First-principles data

monoclinic Fe7O32P8Re [Pm, no. 6] was studied in r2SCAN+U (remark: the magnetic order is undecided), where its largest site-resolved magnetic moment equals 3.99 μ_B, its μ_0M equals 0.02 T, its abs((N_↑ − N_↓)/(N_↑ + N_↓)) at E_F equals 100 % and its energy by which FM order is favored over the best competing order equals -51 meV per magnetic atom. rhombohedral Mn2NbS6 [R-3, no. 148] was studied in r2SCAN+rVV10 (remark: the magnetic order is undecided), where its largest site-resolved magnetic moment equals 2.67 μ_B, its μ_0M equals 0.35 T, its abs((N_↑ − N_↓)/(N_↑ + N_↓)) at E_F equals 100 % and its energy by which FM order is favored over the best competing order equals 1 meV per magnetic atom. Within r2SCAN+rVV10, tetragonal MnPd5S [P4/mmm, no. 123] is found to have a largest site-resolved magnetic moment of 4.29 μ_B, a μ_0M of 0.00 T, an abs((N_↑ − N_↓)/(N_↑ + N_↓)) at E_F of 0.00 % and an energy by which FM order is favored over the best competing order of -8 meV per magnetic atom. Within r2SCAN+rVV10, tetragonal CeIn6Zr [P4/mmm, no. 123] (remark: the magnetic order is undecided) is found to have a largest site-resolved magnetic moment of 0.93 μ_B, a μ_0M of 0.00 T and an abs((N_↑ − N_↓)/(N_↑ + N_↓)) at E_F of 0.00 %. Mg32MnPt16Sn15 [Fmm2] was studied in PBEsol (remark: the magnetic order is undecided), where its largest site-resolved magnetic moment equals 3.81 μ_B, its μ_0M equals 0.04 T and its abs((N_↑ − N_↓)/(N_↑ + N_↓)) at E_F equals 6 %. Within r2SCAN+U, triclinic Na2Ni7O14 [P-1, no. 2] (remark: the magnetic order is undecided) is found to have a largest site-resolved magnetic moment of 0.93 μ_B, a μ_0M of 0.00 T and an energy by which FM order is favored over the best competing order of -5 meV per magnetic atom. Within r²SCAN, rhombohedral CaY [R-3m, no. 166] (remark: the magnetic order is undecided) is found to have a largest site-resolved magnetic moment of 0.35 μ_B, a μ_0M of 0.10 T, an abs((N_↑ − N_↓)/(N_↑ + N_↓)) at E_F of 10 % and an energy by which FM order is favored over the best competing order of 0.0 meV per magnetic atom. trigonal CrO36Zn35 [P3m1, no. 156] was studied in r²SCAN, where its largest site-resolved magnetic moment equals 2.44 μ_B, its μ_0M equals 0.04 T, its abs((N_↑ − N_↓)/(N_↑ + N_↓)) at E_F equals 66 % and its energy by which FM order is favored over the best competing order equals 12 meV per magnetic atom. orthorhombic Bi3FeO7 [C2221, no. 20] was studied in r2SCAN+rVV10, where its largest site-resolved magnetic moment equals 2.23 μ_B, its μ_0M equals 0.00 T and its energy by which FM order is favored over the best competing order equals -15 meV per magnetic atom. Within r²SCAN, CsCl-type MnNi is found to have a largest site-resolved magnetic moment of 3.78 μ_B, a μ_0M of 2.25 T, an abs((N_↑ − N_↓)/(N_↑ + N_↓)) at E_F of 40 % and an energy by which FM order is favored over the best competing order of 139 meV per magnetic atom. Within r²SCAN, tetragonal Pd2Rh [I4/mmm, no. 139] is found to have a largest site-resolved magnetic moment of 1.32 μ_B, a μ_0M of 0.59 T, an abs((N_↑ − N_↓)/(N_↑ + N_↓)) at E_F of 56 % and an energy by which FM order is favored over the best competing order of 50 meV per magnetic atom. Within r²SCAN, cubic NNi4 [Pm-3m, no. 221] (remark: the magnetic order is undecided) is found to have a largest site-resolved magnetic moment of 1.00 μ_B, a μ_0M of 0.19 T, an abs((N_↑ − N_↓)/(N_↑ + N_↓)) at E_F of 42 % and an energy by which FM order is favored over the best competing order of -21 meV per magnetic atom. Within r²SCAN, tetragonal AlFeSn [I4mm, no. 107] is found to have a largest site-resolved magnetic moment of 1.82 μ_B, a μ_0M of 0.00 T, an abs((N_↑ − N_↓)/(N_↑ + N_↓)) at E_F of 0.00 % and an energy by which FM order is favored over the best competing order of -54 meV per magnetic atom. Within r2SCAN+rVV10, monoclinic NbSeTe [P21/m, no. 11] (remark: the magnetic order is undecided) is found to have a largest site-resolved magnetic moment of 0.07 μ_B, a μ_0M of 0.00 T, an abs((N_↑ − N_↓)/(N_↑ + N_↓)) at E_F of 1 % and an energy by which FM order is favored over the best competing order of 0.0 meV per magnetic atom. CePt2Au3 [P6/mmm] was studied in r²SCAN (remark: the magnetic order is undecided), where its largest site-resolved magnetic moment equals 1.01 μ_B, its μ_0M equals 0.00 T and its abs((N_↑ − N_↓)/(N_↑ + N_↓)) at E_F equals 0.00 %. triclinic As2BaLiNiO8 [P1, no. 1] was studied in r2SCAN+U (remark: the magnetic order is undecided), where its largest site-resolved magnetic moment equals 1.06 μ_B, its μ_0M equals 0.07 T and its energy by which FM order is favored over the best competing order equals 0.1 meV per magnetic atom. Within r2SCAN+rVV10, NiSb15Si16Te48 [R3] (remark: the magnetic order is undecided) is found to have a largest site-resolved magnetic moment of 1.28 μ_B, a μ_0M of 0.01 T, an abs((N_↑ − N_↓)/(N_↑ + N_↓)) at E_F of 4 % and an energy by which FM order is favored over the best competing order of -1 meV per magnetic atom. Within r²SCAN, V6MnGa [R-3m] is found to have a largest site-resolved magnetic moment of 1.01 μ_B, a μ_0M of 0.00 T and an abs((N_↑ − N_↓)/(N_↑ + N_↓)) at E_F of 0.00 %. PdIn31Sn16Se16 [P2] was studied in r2SCAN+rVV10, where its largest site-resolved magnetic moment equals 0.21 μ_B, its μ_0M equals 0.00 T, its abs((N_↑ − N_↓)/(N_↑ + N_↓)) at E_F equals 0.00 % and its energy by which FM order is favored over the best competing order equals -18 meV per magnetic atom. Within r2SCAN+rVV10, orthorhombic Ba2IrO5 [Pnma, no. 62] is found to have a largest site-resolved magnetic moment of 1.01 μ_B, a μ_0M of 0.00 T and an energy by which FM order is favored over the best competing order of -66 meV per magnetic atom. Within r²SCAN, tetragonal As2MnNi7 [I4/mmm, no. 139] is found to have a largest site-resolved magnetic moment of 3.68 μ_B, a μ_0M of 0.00 T, an abs((N_↑ − N_↓)/(N_↑ + N_↓)) at E_F of 0.00 % and an energy by which FM order is favored over the best competing order of -14 meV per magnetic atom. monoclinic O5W2 [P2/m, no. 10] was studied in r2SCAN+U+rVV10, where its largest site-resolved magnetic moment equals 0.65 μ_B, its μ_0M equals 0.00 T, its abs((N_↑ − N_↓)/(N_↑ + N_↓)) at E_F equals 0.00 % and its energy by which FM order is favored over the best competing order equals -12 meV per magnetic atom. Within r2SCAN+rVV10, Cd8Zn3PdTe12 [P1] is found to have a largest site-resolved magnetic moment of 0.60 μ_B, a μ_0M of 0.00 T and an energy by which FM order is favored over the best competing order of -55 meV per magnetic atom. tetragonal Ge2Mn2Th [I4/mmm, no. 139] was studied in r²SCAN, where its largest site-resolved magnetic moment equals 3.61 μ_B, its μ_0M equals 0.00 T, its abs((N_↑ − N_↓)/(N_↑ + N_↓)) at E_F equals 0.00 % and its energy by which FM order is favored over the best competing order equals -134 meV per magnetic atom. Experiment gives Ge2Mn2Th (phase not stated) an ordered moment of 1.8 μB (for Mn, 80 K, approximate, common to the compound series, neutron diffraction).